{"formula": "Mn2ZnC", "sg": "P6_3/mmc, hexagonal", "case": "neutral vacancy on the manganese sublattice (VMn), 32-atom host supercell", "xc": "DFT (r2SCAN)", "density of states within about 0.4 eV of the Fermi level [states/eV per atom]": 0.402, "spin polarisation near the Fermi level [%]": -30.57, "net spin moment of the cell [μB]": 35.52, "largest spin moment on one atom [μB]": 2.634}
{"formula": "ScHf5N5", "sg": "P-1, triclinic", "case": "arsenic-for-nitrogen substitution (AsN) (site 1 of 3), 1 in every 15 substituted", "xc": "r2SCAN+SOC", "density of states within about 0.4 eV of the Fermi level [states/eV per atom]": 0.308}
{"formula": "Nb2VMo", "sg": "F-43m, cubic", "xc": "vdW-DF3-opt2", "density of states within about 0.4 eV of the Fermi level [states/eV per atom]": 1.198}
{"formula": "B20 PdAl", "case": "sodium-for-palladium substitution (NaPd), 1 in every 16 substituted", "xc": "DFT (LDA)", "density of states within about 0.4 eV of the Fermi level [states/eV per atom]": 0.250}
{"formula": "HgFeC4N4S4", "sg": "I-4, tetragonal", "xc": "DFT (PBEsol)", "density of states within about 0.4 eV of the Fermi level [states/eV per atom]": 0.197, "spin polarisation near the Fermi level [%]": -99.99, "largest spin moment on one atom [μB]": 3.109}
{"formula": "ordered Ge1.5Si3.5C", "sg": "Cm, monoclinic", "case": "neutral vacancy on the germanium sublattice (VGe) (next to 4 Si), 36-atom host supercell", "xc": "GFN1-xTB (tight binding)", "density of states within about 0.4 eV of the Fermi level [states/eV per atom]": 0.173}
{"formula": "Co6AgCu", "sg": "C2/m, monoclinic", "case": "neutral vacancy on the silver sublattice (VAg), 32-atom host supercell", "xc": "BEEF-vdW", "density of states within about 0.4 eV of the Fermi level [states/eV per atom]": 1.179, "spin polarisation near the Fermi level [%]": -74.63, "net spin moment of the cell [μB]": 40.68, "largest spin moment on one atom [μB]": 1.754}
{"formula": "Ba2VS4", "sg": "I4/mmm, tetragonal", "xc": "DFT (r2SCAN)", "density of states within about 0.4 eV of the Fermi level [states/eV per atom]": 0.417, "spin polarisation near the Fermi level [%]": 78.05, "largest spin moment on one atom [μB]": 1.158}